Ti6Sb2O (C2/m) / PBEsol / formation energy -0.92 eV atom⁻¹
Li2BaCrO4 (I-42m) / r²SCAN / formation energy -2.41 eV atom⁻¹
AuNi3Sn3 (Cm) / PET-OMat-S (machine-learned potential) / formation energy -0.18 eV atom⁻¹
Sn3Pt2Te10 (P-3m1) / BEEF-vdW (remark: doubtful: it includes the strain energy of another functional's geometry) / formation energy -0.18 eV atom⁻¹
PrAuO3 (R-3c) / SOGGA (remark: doubtful: the cell isn't fully relaxed) / formation energy -1.57 eV atom⁻¹
CuAlTiSe4 (I-4) / HSE06 / formation energy -0.89 eV atom⁻¹
NbMoSe4 (Cmm2) / r2SCAN+rVV10 / formation energy -0.86 eV atom⁻¹
Ru9Pt (P-6m2) / MACE-MPA-0 (machine-learned potential) / formation energy 0.02 eV atom⁻¹